Q: What does r²SCAN give for cubic Mn22FeC6 (space group Fm-3m)?
A: The occupation n_3d per Mn atom is 5.7, the band center ε_3d − EF of occupied Mn states is -2.87 eV, the occupation n_3d per Fe atom is 6.8, the band center ε_3d − EF of occupied Fe states is -2.62 eV, the occupation n_2p per C atom is 3.6 and the band center ε_2p − EF of occupied C states is -5.25 eV.

Q: What does r²SCAN give for rhombohedral Sc3Rh4In (space group R-3m)?
A: The occupation n_3d per Sc atom is 1.8, the band center ε_3d − EF of occupied Sc states is -2.74 eV, the occupation n_4d per Rh atom is 8.4, the band center ε_4d − EF of occupied Rh states is -2.85 eV, the occupation n_5s per In atom is 1.2 and the band center ε_5s − EF of occupied In states is -6.67 eV.